Calculated properties

C40 VSi2 (space group P6_422) was studied in DFT (PBE), where its density of states within about 0.2 eV of the Fermi energy equals 0.590 states/eV per atom.
BeFeNi2 intermetallic (space group P4/mmm) (+0.75% biaxial strain in the (001) plane) was studied in optB88-vdW, where its density of states within about 0.2 eV of the Fermi energy equals 0.534 states/eV per atom, its spin polarization around the Fermi energy equals -22.99 % and its largest atomic spin magnetic moment equals 2.642 Bohr magnetons.
Within LAK, the lanthanum platinum oxide La2PtO4 (space group I4/mmm) (at 2 GPa) (remark: doubtful) is found to have a density of states within about 0.2 eV of the Fermi energy of 0.166 states/eV per atom.
the strontium barium ruthenium oxide SrBaRu2O6 (space group Fm-3m) was studied in AM05, where its density of states within about 0.2 eV of the Fermi energy equals 0.678 states/eV per atom and its spin polarization around the Fermi energy equals 9.94 %.
Within RPBE, the tantalum vanadium fluoride TaVF (space group Cm) (+3% biaxial strain in the (001) plane) is found to have a density of states within about 0.2 eV of the Fermi energy of 0.651 states/eV per atom and a ⟨vF⟩ of 3.273 10⁵ m/s.
Within RPBE+SOC, ScNbN2Br2 (space group P-6m2) (on the lattice of ScNbN2I2) is found to have a density of states within about 0.2 eV of the Fermi energy of 0.772 states/eV per atom.
Within rev-vdW-DF2, HfTiN (space group Cmmm) (-1.2% uniaxial strain along [010]) is found to have a density of states within about 0.2 eV of the Fermi energy of 0.443 states/eV per atom.
Within DFT-LDA, the nickel tin antimonide Ni3Sn2Sb2 (space group Cm) (-1% biaxial strain in the (001) plane) is found to have a density of states within about 0.2 eV of the Fermi energy of 0.391 states/eV per atom, an energy difference ΔE with respect to the unstrained lattice of 2.069 meV atom⁻¹ and a direction-averaged in-plane stress σip (positive for tension) of -1.894 GPa.
Within DFT (PBEsol), beta-Sn (space group I4_1/amd) (-2.4% uniaxial strain along [110], other dimensions held) is found to have a density of states within about 0.2 eV of the Fermi energy of 0.454 states/eV per atom, a ⟨vF⟩ of 13.18 10⁵ m/s, an energy difference ΔE with respect to the unstrained lattice of 4.984 meV atom⁻¹ and a uniaxial stress σ (positive in tension) of -2.567 GPa.
Sn3Se4Te2 (space group P-3m1) was studied in PBE+D3(BJ) (remark: doubtful: the k-mesh, or the interpolation on it, may be too coarse), where its density of states within about 0.2 eV of the Fermi energy equals 0.263 states/eV per atom.
CoFe intermetallic (space group P-6m2) (+2.25% shear strain between [0001] and [11-20]) was studied in DFT (PBE) (remark: not the ground state), where its density of states within about 0.2 eV of the Fermi energy equals 1.509 states/eV per atom, its spin polarization around the Fermi energy equals -68.75 %, its largest atomic spin magnetic moment equals 2.433 Bohr magnetons, its energy difference ΔE with respect to the unstrained lattice equals 0.355 meV atom⁻¹ and its σ_shear equals 0.360 GPa. In experiments on unstrained CoFe (Pm-3m), the ordered moment is 2.9 μB (for Fe).
Within SCAN, NbSiO4 (space group Cmmm) (at 6 GPa) is found to have a density of states within about 0.2 eV of the Fermi energy of 0.187 states/eV per atom.
Within r2SCAN+rVV10, WMoP2Cl2 (space group P-6m2) is found to have a density of states within about 0.2 eV of the Fermi energy of 0.718 states/eV per atom.
Within DFT (PBEsol), Pb2HfNbO6 (space group P4/mmm) (-1.5% biaxial strain in the (001) plane) is found to have a density of states within about 0.2 eV of the Fermi energy of 0.346 states/eV per atom and a direction-averaged in-plane stress σip (positive for tension) of -6.356 GPa.
Within DFT (PBEsol), NiRu intermetallic (space group R-3m) is found to have a density of states within about 0.2 eV of the Fermi energy of 1.445 states/eV per atom and a ⟨vF⟩ of 3.190 10⁵ m/s.
Within DFT-LDA, InAlPSb (space group R3m) is found to have a density of states within about 0.2 eV of the Fermi energy of 0.072 states/eV per atom.